DFT results

orthorhombic Ga$_6$P$_5$As (No. 25), neutral antisite As on the P sublattice (As$_{\mathrm{P}}$) (site 3 of 3), 24-atom supercell, referenced to the pure elements | MS2 (remark: doubtful: it includes the strain energy of another functional's geometry) | formation enthalpy 0.14 eV
AlCl3, 2D sheet | DFT-PBE | cell length a 6.021 Å | out-of-plane distance between the outermost atoms 2.682 Å
monoclinic SnTiHf$_2$S$_8$ (No. 6), 2D slab, 2 layers thick | PBE+D3(BJ) | computed bandgap 0.55 eV
rhombohedral Li$_4$NI (No. 166), Ni-for-Li substitution (Ni$_{\mathrm{Li}}$) (4-fold site), 25% Ni doping | DFT (r2SCAN) | M$_{tot}$ per cell 1 μB | maximum spin magnetic moment on a single atom 0.822 μB